Calculated properties

compound & system & theory & remark & result \\
\hline
free-standing β-Ga$_2$O$_3$ (010) slab (C2/m phase) with 10 cation layers & top and bottom surfaces each with 7 HF added per 69 Å², Miller indices of the 12.2 × 3.0 × 5.8 Å cell & r2SCAN+rVV10 & not checked against measurements & mean bond length of O bound to 3 cations (at the surface) 1.89 Å; mean Bader charge of O bound to 3 cations (at the surface) -1.28 e; mean bond length of OH bound to 2 cations (at the surface) 1.91 Å; mean Bader charge of OH bound to 2 cations (at the surface) -0.63 e; mean bond length of H2O bound to 1 cation (at the surface) 2.01 Å; mean Bader charge of H2O bound to 1 cation (at the surface) 0.08 e \\
freestanding (10$\bar{1}$0)-oriented film of wurtzite ZnO (P63mc, 6 cation layers thick) & 2×1 slab, coverage of 2 H$_2$O per 34 Å² on each face & r2SCAN+rVV10 & not checked against measurements & mean bond length of O bound to 3 cations (at the surface) 1.93 Å; mean Bader charge of O bound to 3 cations (at the surface) -1.26 e; mean bond length of O bound to 4 cations (at the surface) 1.98 Å; mean Bader charge of O bound to 4 cations (at the surface) -1.27 e; mean bond length of OH bound to 1 cation (at the surface) 1.93 Å; mean Bader charge of OH bound to 1 cation (at the surface) -0.68 e \\
vacuum-separated HfO$_2$ (001) slab containing 4 cation planes and constructed from the non-centrosymmetric orthorhombic structure (space group Pca2_1) & polar axis along c, 2 H$_2$O adsorbed on each surface and 1 H⁺ transferred from the positive to the negative surface per 26 Å² cell & r2SCAN+rVV10 & not checked against measurements & mean bond length of O bound to 3 cations (at the polarization's negative face) 2.09 Å; mean Bader charge of O bound to 3 cations (at the polarization's negative face) -1.31 e; mean bond length of O bound to 4 cations (at the polarization's negative face) 2.18 Å; mean Bader charge of O bound to 4 cations (at the polarization's negative face) -1.34 e; mean bond length of OH bound to 1 cation (at the polarization's negative face) 2.14 Å; mean Bader charge of OH bound to 1 cation (at the polarization's negative face) -0.69 e \\
vacuum-separated ZrO$_2$ (111) slab containing 5 cation planes and constructed from the non-centrosymmetric orthorhombic structure (space group Pca2_1) & polar axis [001], NH occupying surface O sites at a coverage of 4 per 46 Å² on each face & r2SCAN+rVV10 & not checked against measurements & mean bond length of O bound to 3 cations (at the polarization's positive face) 2.15 Å; mean Bader charge of O bound to 3 cations (at the polarization's positive face) -1.36 e; mean bond length of O bound to 4 cations (at the polarization's positive face) 2.21 Å; mean Bader charge of O bound to 4 cations (at the polarization's positive face) -1.36 e \\
vacuum-separated Hf$_{0.5}$Zr$_{0.5}$O$_2$ (100) slab containing 6 cation planes and constructed from the non-centrosymmetric orthorhombic structure (space group Pca2_1) & polar axis [001], Hf planes alternating with Zr planes, O → 2 Cl substitution at a coverage of 1 per 26 Å² on each surface & r2SCAN+rVV10 & not checked against measurements & mean bond length of O bound to 3 cations (at the polarization's negative face) 2.10 Å; mean Bader charge of O bound to 3 cations (at the polarization's negative face) -1.33 e \\
free-standing (10-11) film of 4 cation layers cut from hexagonal (P-3m1) La2O3 & hkl relative to a 3.9 Å × 3.9 Å × 6.1 Å cell, unpassivated & r2SCAN+rVV10 & not checked against measurements & mean bond length of O bound to 3 cations (at the surface) 2.33 Å; mean Bader charge of O bound to 3 cations (at the surface) -1.35 e; mean bond length of O bound to 4 cations (at the surface) 2.42 Å; mean Bader charge of O bound to 4 cations (at the surface) -1.34 e \\
freestanding (0001)-oriented film of wurtzite AlN (P63mc, 2 cation layers thick) & 2×2 cell, with 3 × (OH⁻ added on the positive face and H⁺ added on the negative face) per 33 Å² cell, faces named by its polarization as cut & r2SCAN+rVV10 & not checked against measurements; the film left that phase as it relaxed, and what it became depends on the search; the phase may yet survive in DFT & mean bond length of O bound to 3 cations (at the polarization's positive face) 1.89 Å; mean Bader charge of O bound to 3 cations (at the polarization's positive face) -1.69 e \\
freestanding (100)-oriented film of θ-phase Al$_2$O$_3$ (C2/m, 5 cation layers thick) & hkl relative to a 11.8 Å × 2.9 Å × 5.6 Å cell, unpassivated & r2SCAN+rVV10 & not checked against measurements & mean bond length of O bound to 3 cations (at the face with the lower vacuum level) 1.87 Å; mean Bader charge of O bound to 3 cations (at the face with the lower vacuum level) -1.66 e \\